At the HSE06 on r²SCAN geometries level, S replacing N at the I2 fault, (0001) plane, in AlN (aluminum nitride) (P63mc) (charge +1) (remark: not checked against measurements) shows a dopant segregation energy at the site closest to the fault plane, taken from the side of the polar fault with the lower dopant energy, negative values meaning segregation is favored of -0.015 eV and a minimum segregation energy over sites near the planar fault, for the side of the polar fault on which the defect has the lower energy, negative if bound to the fault of -0.030 eV. According to r2SCAN meta-GGA, Te on Si's site at the single Shockley stacking fault (4,2) on (0001) in SiC (P63mc) (6H polytype, Zhdanov numbers counted towards the Si face, charge 0) (remark: not checked against measurements) has a segregation energy at the site closest to the fault plane (negative = bound) of -0.147 eV and a segregation energy at the lowest-energy site near the fault (negative = bound) of -0.180 eV. According to r2SCAN meta-GGA, Zn on Rh's site at the intrinsic stacking fault on (111) in Rh (Fm-3m) (remark: not checked against measurements) has a segregation energy at the site closest to the fault plane (negative = bound) of -0.161 eV. According to r²SCAN (VASP), Ti on Si's site at the intrinsic stacking fault on (111) in Si (Fd-3m) (charge 0) (remark: not checked against measurements) has a segregation energy at the site closest to the fault plane (negative = bound) of -0.095 eV and a change in fault energy per 1% of sites, estimated for a dilute random solid solution of -2.4 mJ/m². According to HSE06 on r²SCAN geometries, Ca on Ga's site at the I1 stacking fault on (0001) in GaN (P63mc) (charge -1) (remark: not checked against measurements) has a dopant segregation energy at the site closest to the fault plane, taken from the side of the polar fault with the lower dopant energy, negative values meaning segregation is favored of 0.073 eV and a minimum segregation energy over sites near the planar fault, for the side of the polar fault on which the defect has the lower energy, negative if bound to the fault of -0.002 eV. At the r2SCAN meta-GGA level, C interstitial at the (112) coherent twin boundary in W (tungsten) (Im-3m) (remark: not checked against measurements; may not be converged with the cell's size) shows a segregation energy for the most stable site in the planar fault, with negative values meaning binding of -1.991 eV. At the PBEsol on rescaled r²SCAN geometries (VASP) level, Al vacancy at an intrinsic stacking fault on the (111) plane of Al (aluminum) (Fm-3m) (remark: not checked against measurements) shows a segregation energy at the site closest to the fault plane (negative = bound) of -0.017 eV. According to r²SCAN+rVV10 on rescaled rev-vdW-DF2 geometries, a single Sb-for-Si substitution in the terminating Co/Si plane of CoSi(100) (remark: the same calculation in rev-vdW-DF2 missed its lab check on pure metals; the slab may have a lower magnetic state) has an E_seg (vs. equivalent site 4.4 Å deep, negative when this site is preferred) of -2.99 eV. According to PBEsol on r²SCAN geometries, W on Mo's site at the top of the slip by 1/2[1-11] on (110) in Mo (Im-3m) (remark: not checked against measurements) has a segregation energy at the site closest to the fault plane (negative = bound) of 0.044 eV and a segregation energy at the lowest-energy site near the fault (negative = bound) of 0.003 eV. At the r²SCAN (VASP) level, N substituting for P at an intrinsic stacking fault (ISF) on (111) in InP (indium phosphide) (F-43m) (charge 0) (remark: not checked against measurements) shows a segregation energy at the site closest to the fault plane (negative = bound) of 0.001 eV, a segregation energy at the lowest-energy site near the fault (negative = bound) of -0.006 eV and a change in the fault energy per 1% of sites (of the P sites, estimated for a dilute random solution) of -0.5 mJ/m². According to r2SCAN meta-GGA, Ge substituting for Al at the (110) antiphase boundary in NiAl (nickel monoaluminide) (Pm-3m) (with a shift of 1/2[1-11], after sliding sideways from the ideal structure) (remark: not checked against measurements) has a segregation energy at the site closest to the fault plane (negative = bound) of -0.306 eV. According to r2SCAN meta-GGA, Be on Cu's site at the intrinsic stacking fault on (111) in Cu (Fm-3m) (remark: not checked against measurements) has a segregation energy at the site closest to the fault plane (negative = bound) of -0.033 eV. At the r2SCAN meta-GGA level, chlorine on a nitrogen site at a coherent twin boundary on (111) passing through the cation plane in TiN (titanium nitride) (Fm-3m) (remark: not checked against measurements; the reference site may not be converged) shows a segregation energy at the site closest to the fault plane (negative = bound) of -0.175 eV and a change in fault energy per 1% of sites, estimated for a dilute random solid solution of 4.8 mJ/m². At the PBEsol on r²SCAN geometries level, Zn on Nb's site at the coherent twin boundary on (112) in Nb (Im-3m) (after sliding sideways from the ideal structure) (remark: not checked against measurements; the reference site may not be converged) shows a segregation energy at the site closest to the fault plane (negative = bound) of -0.104 eV. According to r²SCAN (VASP), H interstitial at the (111) ISF in Ge (germanium) (Fd-3m) (charge +1) (remark: not checked against measurements) has a segregation energy for the most stable site in the planar fault, with negative values meaning binding of -0.065 eV. At the PBEsol on r²SCAN geometries level, Ga on Zn's site at the inversion domain boundary of the type IDB* on (10-10) in ZnO (P63mc) (charge +1) (remark: not checked against measurements) shows a segregation energy at the site closest to the fault plane (negative = bound) of 0.044 eV and a segregation energy at the lowest-energy site near the fault (negative = bound) of -0.083 eV. At the rev-vdW-DF2 level, Mg occupying a single Si vacancy 0.6 Å below the δ-Ni2Si(100) surface with Ni termination (axes b < a < c) (remark: this method missed its lab check on pure metals) shows an E_seg (vs. equivalent site 3.5 Å deep, negative when this site is preferred) of -0.08 eV. At the r2SCAN meta-GGA level, Be on B's site at the coherent twin boundary on (111) in BN (F-43m) (a rotation twin, charge -1) (remark: not checked against measurements) shows a dopant segregation energy at the site closest to the fault plane, taken from the side of the polar fault with the lower dopant energy, negative values meaning segregation is favored of -0.045 eV. According to r2SCAN meta-GGA, substitutional Co on the W site at a stacking fault on the (110) plane in WSi2 (tungsten disilicide) (I4/mmm) (with a shift of 1/4[1-11]) (remark: not checked against measurements; the guest's magnetic state differs between sites) has a segregation energy at the site closest to the fault plane (negative = bound) of 0.209 eV and a segregation energy at the lowest-energy site near the fault (negative = bound) of -0.203 eV. According to PBEsol on rescaled r²SCAN geometries (VASP), Ge substituting for Sb at an intrinsic stacking fault (ISF) on (111) in AlSb (aluminum antimonide) (F-43m) (charge -1) (remark: not checked against measurements; uncertain by about 0.005 eV from the potential step across the fault) has a dopant segregation energy at the site closest to the fault plane, taken from the side of the polar fault with the lower dopant energy, negative values meaning segregation is favored of 0.031 eV and a minimum segregation energy over sites near the planar fault, for the side of the polar fault on which the defect has the lower energy, negative if bound to the fault of 0.010 eV. At the RPBE on rescaled rev-vdW-DF2 geometries level, one Al atom filling a single Ti vacancy 0.2 Å beneath the Si/Ti-terminated (0001) facet of Ti5Si3 (remark: the same calculation in rev-vdW-DF2 missed its lab check on pure metals; reference state: run without spin, though it may be magnetic) shows an E_seg (vs. equivalent site 5.1 Å deep, negative when this site is preferred) of -1.06 eV. At the RPBE on r²SCAN geometries level, hafnium replacing ruthenium at the fault corresponding to the peak of the [001](110) GSFE curve of RuAl (ruthenium aluminide) (Pm-3m) (remark: not checked against measurements; the reference site may not be converged; the straight path's top, though a path that relaxes sideways is lower) shows a segregation energy at the site closest to the fault plane (negative = bound) of -0.419 eV. According to RPBE on r²SCAN geometries, La substituting for Ir at an intrinsic stacking fault (ISF) on (111) in Ir (iridium) (Fm-3m) (remark: not checked against measurements) has a segregation energy at the site closest to the fault plane (negative = bound) of -0.413 eV. At the RPBE on r²SCAN geometries level, Se solute atom at an Ru lattice site, coherent TB on (10-11), in Ru (ruthenium) (P63/mmc) (remark: not checked against measurements) shows a ΔE_seg (smaller-volume site in the fault plane, negative = segregation favored) of -0.789 eV.